First-principles data

monoclinic Pt4MgGa5 in Cm, uniaxial strain ε = +2% along [001] / r²SCAN / density of states within about 0.2 eV of the Fermi level 0.245 states/eV per atom / energy relative to the unstrained cell 2.502 meV/atom / uniaxial stress, positive in tension 2.409 GPa
Ti2Rh4Ni2B in I4/mmm, +2% uniaxial strain along [110] / vdW-DF / density of states within about 0.2 eV of the Fermi level 0.662 states/eV per atom
tetragonal Ag5CuO2Te in P4/mmm / r²SCAN (remark: doubtful: it relaxed to a cell whose proportions differ from the given one's by over 8%) / density of states within about 0.2 eV of the Fermi level 0.088 states/eV per atom
orthorhombic Ni4AgGa in Cmmm / LDA (VWN) / density of states within about 0.2 eV of the Fermi level 1.234 states/eV per atom
W3Mo2Ru5 in P4/mmm, on the lattice of Nb3Mo2Ru5 / OFR2 / density of states within about 0.2 eV of the Fermi level 1.084 states/eV per atom
tetragonal Ti2Co3Al3 in P4mm / HSE06 / density of states within about 0.2 eV of the Fermi level 0.340 states/eV per atom
tetragonal V4Fe4Co in I4/mmm / r²SCAN (remark: doubtful) / density of states within about 0.2 eV of the Fermi level 0.663 states/eV per atom / spin polarisation near the Fermi level -50.58 % / largest spin moment on one atom 2.060 μB
orthorhombic BaCa2Sn in Cmcm, under biaxial strain of +1.6% in the (001) plane / PBEsol / density of states within about 0.2 eV of the Fermi level 0.509 states/eV per atom / energy relative to the unstrained cell 1.727 meV/atom / mean in-plane stress, positive in tension 0.488 GPa